First-principles data

9R-BaRuO3 (R-3m), +2% biaxial strain in the (0001) plane / r²SCAN / εzz (z normal to the (0001) plane) -1.131 %
TiW2AlC2 (P63/mmc), +1.5% biaxial strain in the (0001) plane / r²SCAN / εzz (z normal to the (0001) plane) -1.088 %
Ga2S2Te (R-3m), -2% biaxial strain in the (0001) plane / r2SCAN+D3(BJ) / εzz (z normal to the (0001) plane) 1.300 %
Al7Sb5As2 (R3m), +2% biaxial strain in the (0001) plane / r²SCAN / εzz (z normal to the (0001) plane) -0.979 %
Nb6V (R-3), -0.75% biaxial strain in the (0001) plane / r²SCAN / εzz (z normal to the (0001) plane) 1.044 %
In2Al4P3Sb3 (P3m1), -2% biaxial strain in the (0001) plane / r²SCAN / εzz (z normal to the (0001) plane) 1.062 %
Au4Ga3Bi3 (P3m1), +1% biaxial strain in the (0001) plane / r²SCAN / εzz (z normal to the (0001) plane) -1.302 %
AgCo4Ni3 (P3m1), -1.5% biaxial strain in the (0001) plane / GGA-PBEsol / εzz (z normal to the (0001) plane) 0.928 %
R-phase NiTi (P-3), +2% biaxial strain in the (0001) plane / r²SCAN / εzz (z normal to the (0001) plane) -2.730 %
TiPt2SSe5 (P3m1), +3% biaxial strain in the (0001) plane / r2SCAN+D3(BJ) / εzz (z normal to the (0001) plane) -4.448 %
In4Te2SeS (R3m), +2.25% biaxial strain in the (0001) plane / HSE06+D3 / εzz (z normal to the (0001) plane) -2.141 %
PrNi5 (P6/mmm), +1.6% biaxial strain in the (0001) plane / GGA-PBEsol / εzz (z normal to the (0001) plane) -0.878 %
TiMoSe2Te2 (P3m1), +2.4% biaxial strain in the (0001) plane / r2SCAN+rVV10 / εzz (z normal to the (0001) plane) -1.282 %
Cr2GaC MAX phase (P63/mmc), -3% biaxial strain in the (0001) plane / r²SCAN / εzz (z normal to the (0001) plane) 2.324 %
CaLaPd2As2 (P-3m1), -0.75% biaxial strain in the (0001) plane / r²SCAN / εzz (z normal to the (0001) plane) 0.543 %
Ba3As2S8 (P-3m1), -0.75% biaxial strain in the (0001) plane / r²SCAN / εzz (z normal to the (0001) plane) 0.231 %